Calculated properties

When H_i in MgLu2Te4 (space group Fd-3m) is calculated with r2SCAN+rVV10, against HSE06's band edges, the defect's donor level, below the conduction-band bottom is 0.60 eV, the interstitial hydrogen's acceptor level above the valence-band top is 0.76 eV and the defect's deepest level, from the nearer band edge is 0.60 eV. When N on O's site in Ba2Ag2O3 (space group C2/m) is calculated with r2SCAN, against HSE06's band edges, the defect's donor level, below the conduction-band bottom is 2.02 eV, the defect's acceptor level, above the valence-band top is 2.29 eV and the defect's deepest level, from the nearer band edge is 1.08 eV. When Ge_Sb in rosiaite (lead metaantimonate) is calculated with r2SCAN, against HSE06's band edges, the defect's donor level, below the conduction-band bottom is 3.34 eV, the dopant's acceptor level above the valence-band top is 0.24 eV and the defect's deepest level, from the nearer band edge is 0.24 eV. We ran r2SCAN, against HSE06's band edges on As_Se in AlLi3Se3 (space group Pm) and found that its defect's donor level, below the conduction-band bottom is 2.80 eV, its defect's acceptor level, above the valence-band top is 0.94 eV and its defect's deepest level, from the nearer band edge is 0.94 eV. We ran r2SCAN+rVV10, against HSE06's band edges on Vac_S in HfOS (hafnium oxysulfide) (space group P213) and found that its defect's donor level, below the conduction-band bottom is 1.39 eV, its defect's acceptor level, above the valence-band top is 3.99 eV and its defect's deepest level, from the nearer band edge is 1.83 eV. We ran r2SCAN, against HSE06's band edges on Al_Ti in tetragonal perovskite lead titanium oxide and found that its defect's donor level, below the conduction-band bottom is 3.06 eV, its defect's acceptor level, above the valence-band top is 0.01 eV and its defect's deepest level, from the nearer band edge is 0.01 eV. When S_Cl in CdNa2Cl4 (space group Pbam) is calculated with r2SCAN+rVV10, against HSE06's band edges, the defect's donor level, below the conduction-band bottom is 3.80 eV, the dopant's acceptor level above the valence-band top is 2.22 eV and the defect's deepest level, from the nearer band edge is 2.22 eV. When H_i in AgLiI2 (space group I41/amd) is calculated with r2SCAN+rVV10, against HSE06's band edges, the defect's donor level, below the conduction-band bottom is 1.20 eV, the interstitial hydrogen's acceptor level above the valence-band top is 1.21 eV and the defect's deepest level, from the nearer band edge is 1.20 eV. We ran r2SCAN, against HSE06's band edges on H_i in Cu2BaS2 (space group C2/m) and found that its defect's donor level, below the conduction-band bottom is 1.21 eV, its interstitial hydrogen's acceptor level above the valence-band top is 0.61 eV and its defect's deepest level, from the nearer band edge is 0.61 eV. When H_i in hexagonal dilithium peroxide is calculated with r2SCAN, against HSE06's band edges, the defect's donor level, below the conduction-band bottom is 4.11 eV, the interstitial hydrogen's acceptor level above the valence-band top is 1.23 eV and the defect's deepest level, from the nearer band edge is 1.23 eV. When P_S in Zn2GeS4 (space group I-4) is calculated with r2SCAN+rVV10, against HSE06's band edges, the defect's donor level, below the conduction-band bottom is 2.19 eV, the dopant's acceptor level above the valence-band top is 1.48 eV and the defect's deepest level, from the nearer band edge is 1.48 eV. When H_i in RhCuO2 (space group P63/mmc) is calculated with r2SCAN, against HSE06's band edges, the defect's donor level, below the conduction-band bottom is 1.78 eV and the defect's deepest level, from the nearer band edge is 0.47 eV. When C_N in orthorhombic lithium magnesium nitride is calculated with r2SCAN, against HSE06's band edges, the defect's donor level, below the conduction-band bottom is 2.66 eV, the dopant's acceptor level above the valence-band top is 1.66 eV and the defect's deepest level, from the nearer band edge is 1.66 eV. We ran r2SCAN+rVV10, against HSE06's band edges on Na on Mg's site in MgZnSe2 (space group Pna21) and found that its defect's donor level, below the conduction-band bottom is 3.12 eV, its defect's acceptor level, above the valence-band top is 0.73 eV and its defect's deepest level, from the nearer band edge is 0.73 eV. We ran a hydrogen-like model (on r2SCAN's band mass) on interstitial H in Rb2CdO2 (space group Pbcn) (remark: a hydrogen-like estimate) and found that its defect's donor level, below the conduction-band bottom is 0.05 eV and its defect's deepest level, from the nearer band edge is 0.05 eV. When interstitial H in NaTaO2 (space group P63/mmc) is calculated with r2SCAN+rVV10, against HSE06's band edges, the defect's donor level, below the conduction-band bottom is 1.01 eV, the interstitial hydrogen's acceptor level above the valence-band top is 1.41 eV and the defect's deepest level, from the nearer band edge is 1.01 eV. We ran r2SCAN+rVV10, against HSE06's band edges on interstitial H in NaMgAs (space group P4/nmm) and found that its defect's donor level, below the conduction-band bottom is 0.74 eV, its interstitial hydrogen's acceptor level above the valence-band top is 1.08 eV and its defect's deepest level, from the nearer band edge is 0.74 eV. We ran r2SCAN+rVV10, against HSE06's band edges on P_S in Y2S3 (yttrium sesquisulfide) (space group Pnma) and found that its defect's donor level, below the conduction-band bottom is 0.28 eV, its dopant's acceptor level above the valence-band top is 1.13 eV and its defect's deepest level, from the nearer band edge is 0.28 eV. When H_i in InMg2AgTe4 (space group I-42m) is calculated with r2SCAN, against HSE06's band edges, the defect's donor level, below the conduction-band bottom is 0.73 eV, the defect's acceptor level, above the valence-band top is 1.27 eV and the defect's deepest level, from the nearer band edge is 0.73 eV. When H_i in Re3Ag2Se6 (space group C2/c) is calculated with r2SCAN, against HSE06's band edges, the defect's donor level, below the conduction-band bottom is 1.15 eV, the defect's acceptor level, above the valence-band top is 0.88 eV and the defect's deepest level, from the nearer band edge is 0.88 eV. We ran r2SCAN, against HSE06's band edges on H_i in Re3K2Se6 (space group C2/c) and found that its defect's donor level, below the conduction-band bottom is 0.35 eV, its defect's acceptor level, above the valence-band top is 1.60 eV and its defect's deepest level, from the nearer band edge is 0.35 eV. We ran r2SCAN+rVV10, against HSE06's band edges on H_i in NbCu3Te2S2 (space group Cmm2) and found that its defect's donor level, below the conduction-band bottom is 1.04 eV, its defect's acceptor level, above the valence-band top is 0.96 eV and its defect's deepest level, from the nearer band edge is 0.70 eV. When H_i in RbI2 (space group P4/mmm) is calculated with r2SCAN+rVV10, against HSE06's band edges, the defect's donor level, below the conduction-band bottom is 1.17 eV, the interstitial hydrogen's acceptor level above the valence-band top is 2.23 eV and the defect's deepest level, from the nearer band edge is 1.06 eV. We ran r2SCAN, against HSE06's band edges on H_i in CsBa3N3Te3 (space group P2/m) and found that its defect's donor level, below the conduction-band bottom is 1.45 eV, its defect's acceptor level, above the valence-band top is 1.40 eV and its defect's deepest level, from the nearer band edge is 1.11 eV. When H_i in Rb3SbTe4 (space group R3c) is calculated with r2SCAN+rVV10, against HSE06's band edges, the defect's donor level, below the conduction-band bottom is 0.44 eV, the interstitial hydrogen's acceptor level above the valence-band top is 1.00 eV and the defect's deepest level, from the nearer band edge is 0.44 eV. When H_i in AlLi3P2 (space group Cmce) is calculated with r2SCAN, against HSE06's band edges, the defect's donor level, below the conduction-band bottom is 0.72 eV, the defect's acceptor level, above the valence-band top is 1.47 eV and the defect's deepest level, from the nearer band edge is 0.72 eV. When N_O in V2PtZnO8 (space group C2/m) is calculated with r2SCAN, against HSE06's band edges, the defect's donor level, below the conduction-band bottom is 2.47 eV, the defect's acceptor level, above the valence-band top is 1.67 eV and the defect's deepest level, from the nearer band edge is 1.67 eV. When Na on Ca's site in Ca3S2F2 (space group R-3m) is calculated with r2SCAN, against HSE06's band edges, the defect's donor level, below the conduction-band bottom is 4.26 eV, the defect's acceptor level, above the valence-band top is 0.69 eV and the defect's deepest level, from the nearer band edge is 0.69 eV. When P_S in Al2TeS2 (space group I41md) is calculated with r2SCAN+rVV10, against HSE06's band edges, the defect's donor level, below the conduction-band bottom is 3.32 eV, the dopant's acceptor level above the valence-band top is 0.84 eV and the defect's deepest level, from the nearer band edge is 0.84 eV. When H_i in ZrLa2S5 (space group Pnma) is calculated with r2SCAN, against HSE06's band edges, the defect's donor level, below the conduction-band bottom is 0.42 eV, the defect's acceptor level, above the valence-band top is 1.45 eV and the defect's deepest level, from the nearer band edge is 0.42 eV. When H_i in InYBa2Se5 (space group Cmc21) is calculated with r2SCAN+rVV10, against HSE06's band edges, the defect's donor level, below the conduction-band bottom is 0.38 eV, the defect's acceptor level, above the valence-band top is 1.66 eV and the defect's deepest level, from the nearer band edge is 0.38 eV. When Li_Mg in PdMgCl4 (space group P-1) is calculated with r2SCAN, against HSE06's band edges, the defect's donor level, below the conduction-band bottom is 1.90 eV, the dopant's acceptor level above the valence-band top is 0.95 eV and the defect's deepest level, from the nearer band edge is 0.94 eV.